{"formula": "Zr2InN MAX phase", "xc": "DFT (LDA)", "electronic DOS in a window of about ±0.2 eV centered on the Fermi energy [states/eV per atom]": 0.393}
{"formula": "BaAg2SnS4", "sg": "#23", "case": "uniaxial strain ∥ [010]: -3.6%", "xc": "DFT-HSE06", "remark": "without LO-TO splitting", "ω_max(Γ) [cm-1]": 359}
{"formula": "MgHgS2", "sg": "#115", "case": "uniaxial strain ∥ [100]: -2%", "xc": "PBEsol on HSE06 bands + spin-orbit coupling", "spherically averaged electron mobility μn (300 K) [cm2/V·s]": 200.7, "electron mobility parallel to the applied stress at 300 K [cm2/V·s]": 190.0, "average electron mobility perpendicular to the stress at 300 K [cm2/V·s]": 206.0}
{"formula": "Cd6S5Se", "sg": "#25", "xc": "DFT-r2SCAN", "electron band mass [m_0]": 0.14}
{"formula": "Cu2CdGeS2Se2", "sg": "#42", "case": "(001) in-plane biaxial strain of -3.6%", "xc": "DFT-r2SCAN", "remark": "without LO-TO splitting", "ω_max(Γ) [cm-1]": 353}
{"formula": "Ga4P3As", "sg": "#156", "xc": "M06", "theoretical energy gap [eV]": 2.33, "experimental value": "GaP0.75As0.25 (alloy, F-43m): band gap = 2.12 eV (300 K, indirect, single-crystal epitaxial film, optical measurement)"}
{"formula": "CdZnSeTe", "sg": "#160", "case": "(10-10) in-plane biaxial strain of +1.6%", "xc": "Stillinger-Weber (force field)", "V/N [Å³/atom]": 28.6}
{"formula": "TeBr3", "sg": "Cm", "xc": "HSE06+D3", "softest optical mode frequency at q = 0 (negative if unstable) [cm-1]": 21.61}
{"formula": "V8Au", "sg": "I4/mmm", "case": "-1% biaxial strain in the (001) plane", "xc": "DFT-r2SCAN", "softest optical mode frequency at q = 0 (negative if unstable) [cm-1]": 122.5}
{"formula": "BWO", "sg": "#41", "xc": "DFT-r2SCAN", "softest optical mode frequency at q = 0 (negative if unstable) [cm-1]": -34.96, "average ε∞": 5.658, "long-wavelength refractive index n∞ averaged over polarisation directions": 2.379}
{"formula": "Fr2CsScF6", "sg": "I4/m", "xc": "PBEsol+SOC", "remark": "doubtful: it includes the strain energy of another functional's geometry", "formation energy per atom [eV per atom]": -3.27}
{"formula": "Lu2BiSbO6", "sg": "#146", "case": "(0001) in-plane biaxial strain of +1%", "xc": "WC", "theoretical minimum direct band gap [eV]": 3.153}
{"formula": "Cs2KRbPt2C4", "sg": "#8", "xc": "DFT-HSE06", "average bond length from Rb to its 9 closest atoms [Å]": 3.497, "average bond length from K to its 9 closest atoms [Å]": 3.461}
{"formula": "LaRhBiO6", "sg": "#149", "xc": "optB88-vdW", "total magnetic moment per atom [μB/atom]": 0.11}
{"formula": "Sr4YSc7O16", "sg": "#6", "case": "at 2 GPa", "xc": "DFT-r2SCAN", "theoretical energy gap [eV]": 4.04}
{"formula": "In3Al2As5", "sg": "I-4m2", "xc": "DFT-HSE06", "theoretical energy gap [eV]": 1.17}
{"formula": "ScAl2N3", "sg": "Imm2", "xc": "DFT-PBEsol", "transverse sound velocity vt of the polycrystalline aggregate [km/s]": 4.659, "Debye temperature from elastic constants [K]": 685.4}
{"formula": "osmium disilicide", "sg": "#123", "xc": "DFT (LDA)", "softest optical mode frequency at q = 0 (negative if unstable) [cm-1]": 186.9}
{"formula": "Ca4ZnCdAs4", "sg": "Cm", "xc": "DFT-r2SCAN", "formation energy per atom [eV per atom]": -1.14}
{"formula": "TiV2Ga3", "sg": "#65", "case": "uniaxial strain ∥ [010]: -1.2%", "xc": "PBEsol+DMFT", "maximum PM-phase persistent d-shell moment [μB]": 0.252, "max. instantaneous d moment [μB]": 1.859, "ratio of the quasiparticle effective mass to the band mass": 1.303}
{"formula": "CaTaIr2Al", "sg": "#119", "xc": "HSE12s", "softest optical mode frequency at q = 0 (negative if unstable) [cm-1]": 128.0}
{"formula": "NdHI2", "sg": "#194", "xc": "rVV10", "harmonic average of the effective mass of holes over crystal directions [m_0]": 3.726, "largest atomic spin magnetic moment [μB]": 2.921}
{"formula": "KAuS", "sg": "#62", "xc": "r2SCAN+SOC", "theoretical energy gap [eV]": 2.17}
{"formula": "Fe2IrAl3", "sg": "#123", "xc": "PBEsol+SOC", "total magnetic moment per atom [μB/atom]": 0.18}
{"formula": "Ga5AlN4As2", "sg": "#156", "xc": "PET-MAD-S 1.6 (machine-learned potential)", "elastic stiffness c44 [GPa]": 59.17, "polycrystalline Poisson's ratio ν (Hill average)": 0.301, "longitudinal sound velocity vl (polycrystalline) [km/s]": 6.058, "transverse sound velocity vt of the polycrystalline aggregate [km/s]": 3.231, "Debye temperature from elastic constants [K]": 441.4}
{"formula": "Co7Ga", "sg": "#225", "xc": "DFT-HSE06", "softest optical mode frequency at q = 0 (negative if unstable) [cm-1]": 146.6}
{"formula": "La2Ga2Te3Se", "sg": "Pm", "xc": "DFT-HSE06", "V/N [Å³/atom]": 28.0}
{"formula": "GaAlP2", "sg": "#12", "case": "at 0.5 GPa", "xc": "DFT-r2SCAN", "softest optical mode frequency at q = 0 (negative if unstable) [cm-1]": 79.42}
{"formula": "VWSe3Te", "sg": "#156", "case": "cell parameters taken from TaWSe3Te", "xc": "PBEsol+DMFT", "maximum PM-phase persistent d-shell moment [μB]": 0.701, "max. instantaneous d moment [μB]": 1.951, "ratio of the quasiparticle effective mass to the band mass": 1.674}
{"formula": "SiC2N4", "sg": "#224", "xc": "DFT-PBEsol", "formation energy per atom [eV per atom]": -0.21}
{"formula": "Na2ThPbSeS3", "sg": "#6", "xc": "SevenNet-0 (machine-learned potential)", "softest optical mode frequency at q = 0 (negative if unstable) [cm-1]": 38.57}
{"formula": "Sr4SSe3", "sg": "#166", "xc": "r2SCAN+D3(BJ)", "softest optical mode frequency at q = 0 (negative if unstable) [cm-1]": 64.63, "average ε∞": 4.627, "long-wavelength refractive index n∞ averaged over polarisation directions": 2.151, "birefringence Δn (ne − no)": -0.002}